Calculated properties

NaLiMn<sub>3</sub>Te<sub>4</sub> (Cm) by GGA-PBEsol → mean distance from Na to its 6 nearest neighbours 3.143 Å, mean distance from Li to its 6 nearest neighbours 3.067 Å
Na<sub>2</sub>ScSbS<sub>4</sub> (P2/m) by GGA-PBEsol → mean distance from Na to its 6 nearest neighbours 2.880 Å
Na3LiNpO5 (Cm) by GGA-PBEsol → mean distance from Na to its 6 nearest neighbours 2.401 Å, mean distance from Li to its 6 nearest neighbours 2.328 Å
Na2MgZrSe4 (P2/m) by GGA-PBEsol → mean distance from Na to its 6 nearest neighbours 2.967 Å
NaLi<sub>2</sub>BiO<sub>4</sub> (Fmmm) by r²SCAN → mean distance from Na to its 6 nearest neighbours 2.266 Å